aluminum nitride, Si–Ti defect pair (Si(Al)–Ti(Al)), q = -1, S = 3/2, approximately C1 symmetry
functional: PBEsol on HSE06 geometries
total spin population on the Al atoms: 0.67 electrons
total spin population on the N atoms: 0.60 electrons
total spin population on the Si atoms: 0.04 electrons
total spin population on the Ti atoms: 1.69 electrons

monoclinic gallium oxide, S–vacancy defect pair (S(O)–v(Ga)), Ga site with 4 O neighbours at a mean 1.84 Å and O site with 3 Ga neighbours at a mean 1.87 Å, magnetic moment 0 μ_B at q = +1 and 1 μ_B at q = 0
functional: HISS
remark: one charge is never the lowest (negative U); the same atoms are lower as another defect; a lower electronic state was found; it has rearranged away from the named sites; from an extrapolated curve; such values missed their lab check
E(q = 0, Req of q = +1) − E(q = 0, Req of q = 0): 3.06 eV
S (q = 0, from the q = +1 geometry): 74

hydroxylated monoclinic HfO2(001), with 7.6 bridging OH per nm², band of the bend of OH bonded to three Hf (mixed with the bend of OH bonded to two Hf; the lower in wavenumber of 2 such; one mode per cell) at the reacting site before the step O-H* + O-HfCl3* → (O)2HfCl2* + HCl (earlier: HfCl4 binds at O-H and loses Cl as HCl; one surface proton had also moved), 1.1 nm² cell
functional: r²SCAN+rVV10
remark: not checked against measurements; less sure, as it couples to atoms that were held
infrared intensity I⊥ (per cell, field perpendicular to the surface plane): 13 km/mol

HCl-modified (2.8 nm⁻²) reconstructed a-SiO2 surface with free OH, recoil ejection of H from the surface, kick along the outward normal to the H atom and not to its ligands, which has 1 H-Cl bond to the surface or its ligands and lies 0.90 Å below the highest atom, 1.45 nm² cell at 0 K, one trajectory after a recoil of 4.935 eV, the departing fragment being the kicked atoms with any ligands that hung on them, less any that have broken away
functional: r²SCAN molecular dynamics
remark: a learned potential made the glass
peak binding force on the escaping fragment: 1.32 eV/Å
Δz of the departing fragment at the maximum restoring force: 0.04 angstrom

SiH2Cl2* dissociation to SiHCl2* and H* on CH3-precovered (10.3 nm⁻²), Si-terminated C54-TiSi2(111), supercell area of 1.36 nm²
functional: harmonic transition-state theory on rev-vdW-DF2
remark: this method missed its lab check on clean surfaces' barriers; the layer has a lower arrangement that the search missed; the surface itself rearranges; counts from the reactant's rearranged layer; may include a further rebuilding of the surface; the barrier may be too low, as DFT didn't follow the whole path
log10 of the reactive sticking probability at 300 °C, assuming no blocking by the layer: -16.1

ordered Ga0.75Al0.25P (P-43m, No. 215), Ta incorporated on the Al sublattice (Ta(Al)), ordered structure, atoms exchanged with the bulk elements
functional: r²SCAN with HSE06 band edges
remark: not checked against measurements
formation energy ΔEf with the Fermi level at the center of the bandgap: 2.46 eV
favored charge state for the Fermi level at the gap center: 0.00 e

Mo at the coincidence-site-lattice interface Ru(0001)/β-Si3N4(0001), one solute atom per 1.58 nm², with Si3N4 strained 2.6% and 2.6% to fit a 25:3 surface-cell match at 30° rotation
functional: DFT (PBEsol)
remark: the same calculation in r2SCAN missed its lab check; an idealized interface, with no sites tried inside the Si3N4; the fracture surfaces are metastable; includes a transfer of charge that parted faces wouldn't have
free-surface minus interface segregation energy per solute atom (Rice-Wang, negative = embrittling), with the solute on the Si3N4 fracture surface: 1.99 eV

amorphous In-Ga-Zn oxide (In:Ga:Zn = 1:3:2), Ga atom (bonded to 4 O; 3.55 Å from the defect) (the lower in coupling of 2 such) at interstitial H (charge +1; as a hydroxyl; nearest metals Zn at 2.4 Å, In at 2.5 Å, Zn at 2.6 Å, Ga at 2.8 Å and Zn at 3.5 Å)
functional: r2SCAN meta-GGA
remark: such values missed their lab check; a learned potential made the glass; the sign means little, as η is near 1
⁷¹Ga NMR quadrupolar coupling parameter C_Q: 5.6 MHz
quadrupolar asymmetry: 0.97